Simulation summary

Fe2IrSi in Immm / r2SCAN meta-GGA / interband contribution to ε_2 at 0.5 eV: 21 / interband contribution to ε_2 at 0.75 eV: 17 / interband contribution to ε_2 at 1 eV: 16 / interband contribution to ε_2 at 1.25 eV: 22 / interband contribution to ε_2 at 1.5 eV: 26 / interband contribution to ε_2 at 2 eV: 18
Pd12Au3Sn in P4/mmm / r2SCAN meta-GGA / interband contribution to ε_2 at 0.5 eV: 87 / interband contribution to ε_2 at 0.75 eV: 55 / interband contribution to ε_2 at 1 eV: 40 / interband contribution to ε_2 at 1.25 eV: 30 / interband contribution to ε_2 at 1.5 eV: 25 / interband contribution to ε_2 at 2 eV: 17
BaCu2In5 in Immm / r2SCAN meta-GGA / interband contribution to ε_2 at 3 eV: 12 / interband contribution to ε_2 at 5 eV: 4.7
Pt2Ag4Au3 in C2/m / r2SCAN meta-GGA / interband contribution to ε_2 at 0.5 eV: 77 / interband contribution to ε_2 at 0.75 eV: 31 / interband contribution to ε_2 at 1 eV: 19 / interband contribution to ε_2 at 1.25 eV: 22 / interband contribution to ε_2 at 1.5 eV: 20 / interband contribution to ε_2 at 2 eV: 14
Rh3SnB in P4/mbm / r2SCAN meta-GGA / interband contribution to ε_2 at 0.5 eV: 33 / interband contribution to ε_2 at 0.75 eV: 30 / interband contribution to ε_2 at 1 eV: 32 / interband contribution to ε_2 at 1.25 eV: 24 / interband contribution to ε_2 at 1.5 eV: 30 / interband contribution to ε_2 at 2 eV: 30
Lu6Cu23 in Fm-3m / r2SCAN meta-GGA / interband contribution to ε_2 at 0.5 eV: 132 / interband contribution to ε_2 at 0.75 eV: 67 / interband contribution to ε_2 at 1 eV: 52 / interband contribution to ε_2 at 1.25 eV: 24 / interband contribution to ε_2 at 1.5 eV: 16 / interband contribution to ε_2 at 2 eV: 12
RuIrGe2 in Pmc21 / r2SCAN meta-GGA / interband contribution to ε_2 at 0.5 eV: 7.9 / interband contribution to ε_2 at 0.75 eV: 17 / interband contribution to ε_2 at 1 eV: 22 / interband contribution to ε_2 at 1.25 eV: 18 / interband contribution to ε_2 at 1.5 eV: 14 / interband contribution to ε_2 at 2 eV: 15
Y2Ni3PtIn2 in P3m1 / r2SCAN meta-GGA / interband contribution to ε_2 at 3 eV: 7.5 / interband contribution to ε_2 at 5 eV: 7.4
Ca4PdN in C2/c / r2SCAN meta-GGA / interband contribution to ε_2 at 3 eV: 4.5 / interband contribution to ε_2 at 5 eV: 3.3
Pd3Se in Cmcm / r2SCAN meta-GGA / interband contribution to ε_2 at 3 eV: 12 / interband contribution to ε_2 at 5 eV: 5.9
SrHg2Sn2 in C2/m / r2SCAN meta-GGA / interband contribution to ε_2 at 0.5 eV: 32 / interband contribution to ε_2 at 0.75 eV: 30 / interband contribution to ε_2 at 1 eV: 29 / interband contribution to ε_2 at 1.25 eV: 33 / interband contribution to ε_2 at 1.5 eV: 35 / interband contribution to ε_2 at 2 eV: 26
Ca2PdN in Cmcm / r2SCAN meta-GGA / interband contribution to ε_2 at 0.5 eV: 0.66 / interband contribution to ε_2 at 0.75 eV: 4.2 / interband contribution to ε_2 at 1 eV: 11 / interband contribution to ε_2 at 1.25 eV: 9.0 / interband contribution to ε_2 at 1.5 eV: 8.5 / interband contribution to ε_2 at 2 eV: 11
PdZn5 in Cmmm / r2SCAN meta-GGA / interband contribution to ε_2 at 0.5 eV: 40 / interband contribution to ε_2 at 0.75 eV: 19 / interband contribution to ε_2 at 1 eV: 9.4 / interband contribution to ε_2 at 1.25 eV: 17 / interband contribution to ε_2 at 1.5 eV: 21 / interband contribution to ε_2 at 2 eV: 18
NbSn in Cmcm / r2SCAN meta-GGA / interband contribution to ε_2 at 3 eV: 16 / interband contribution to ε_2 at 5 eV: 12
AcMgZn2In in I-4m2 / r2SCAN meta-GGA / interband contribution to ε_2 at 0.5 eV: 46 / interband contribution to ε_2 at 0.75 eV: 49 / interband contribution to ε_2 at 1 eV: 25 / interband contribution to ε_2 at 1.25 eV: 18 / interband contribution to ε_2 at 1.5 eV: 22 / interband contribution to ε_2 at 2 eV: 22
SrAg2Au3 in Cmcm / r2SCAN meta-GGA / interband contribution to ε_2 at 3 eV: 5.9 / interband contribution to ε_2 at 5 eV: 4.6
ScCoIrSi2 in I-4m2 / r2SCAN meta-GGA / interband contribution to ε_2 at 3 eV: 12 / interband contribution to ε_2 at 5 eV: 8.0
Ni3Zn2Ge in Cmmm / r2SCAN meta-GGA / interband contribution to ε_2 at 3 eV: 6.8 / interband contribution to ε_2 at 5 eV: 11
CaAuScSe3 in P21/m / r2SCAN meta-GGA / interband contribution to ε_2 at 0.5 eV: 1.8 / interband contribution to ε_2 at 0.75 eV: 1.2 / interband contribution to ε_2 at 1 eV: 1.9 / interband contribution to ε_2 at 1.25 eV: 3.3 / interband contribution to ε_2 at 1.5 eV: 2.8 / interband contribution to ε_2 at 2 eV: 4.1
PdAu4Zn in C2/m / r2SCAN meta-GGA / interband contribution to ε_2 at 0.5 eV: 36 / interband contribution to ε_2 at 0.75 eV: 21 / interband contribution to ε_2 at 1 eV: 21 / interband contribution to ε_2 at 1.25 eV: 19 / interband contribution to ε_2 at 1.5 eV: 16 / interband contribution to ε_2 at 2 eV: 11
Ca2Sc2Ge2O in I4/mmm / r2SCAN meta-GGA / interband contribution to ε_2 at 3 eV: 11 / interband contribution to ε_2 at 5 eV: 6.3
cubic Laves phase YAl2 / r2SCAN meta-GGA / interband contribution to ε_2 at 3 eV: 14 / interband contribution to ε_2 at 5 eV: 6.1
Ti2MnNiRh2Al2 in P-4m2 / r2SCAN meta-GGA / interband contribution to ε_2 at 0.5 eV: 30 / interband contribution to ε_2 at 0.75 eV: 28 / interband contribution to ε_2 at 1 eV: 20 / interband contribution to ε_2 at 1.25 eV: 19 / interband contribution to ε_2 at 1.5 eV: 21 / interband contribution to ε_2 at 2 eV: 24
La2Ru3Al in P63/mmc / r2SCAN meta-GGA / interband contribution to ε_2 at 3 eV: 17 / interband contribution to ε_2 at 5 eV: 8.7
LaMg4Zn in P-62m / r2SCAN meta-GGA / interband contribution to ε_2 at 0.5 eV: 91 / interband contribution to ε_2 at 0.75 eV: 70 / interband contribution to ε_2 at 1 eV: 52 / interband contribution to ε_2 at 1.25 eV: 39 / interband contribution to ε_2 at 1.5 eV: 31 / interband contribution to ε_2 at 2 eV: 20
Ti5TaN6 in C2/m / r2SCAN meta-GGA / interband contribution to ε_2 at 0.5 eV: 37 / interband contribution to ε_2 at 0.75 eV: 15 / interband contribution to ε_2 at 1 eV: 6.9 / interband contribution to ε_2 at 1.25 eV: 4.9 / interband contribution to ε_2 at 1.5 eV: 3.6 / interband contribution to ε_2 at 2 eV: 2.0
TaPd4In in C2/m / r2SCAN meta-GGA / interband contribution to ε_2 at 3 eV: 19 / interband contribution to ε_2 at 5 eV: 7.9
ScRuCu2 in P4/mmm / r2SCAN meta-GGA / interband contribution to ε_2 at 3 eV: 18 / interband contribution to ε_2 at 5 eV: 8.7
Au5GeSb4 in I4/mmm / r2SCAN meta-GGA / interband contribution to ε_2 at 0.5 eV: 73 / interband contribution to ε_2 at 0.75 eV: 34 / interband contribution to ε_2 at 1 eV: 28 / interband contribution to ε_2 at 1.25 eV: 24 / interband contribution to ε_2 at 1.5 eV: 22 / interband contribution to ε_2 at 2 eV: 19
Mg2PdPt3Si4 in P-4m2 / r2SCAN meta-GGA / interband contribution to ε_2 at 0.5 eV: 100 / interband contribution to ε_2 at 0.75 eV: 44 / interband contribution to ε_2 at 1 eV: 32 / interband contribution to ε_2 at 1.25 eV: 23 / interband contribution to ε_2 at 1.5 eV: 17 / interband contribution to ε_2 at 2 eV: 15
YPd2In3 in Immm / r2SCAN meta-GGA / interband contribution to ε_2 at 3 eV: 12 / interband contribution to ε_2 at 5 eV: 5.9
AcNiZn in P-6m2 / r2SCAN meta-GGA / interband contribution to ε_2 at 3 eV: 8.0 / interband contribution to ε_2 at 5 eV: 3.5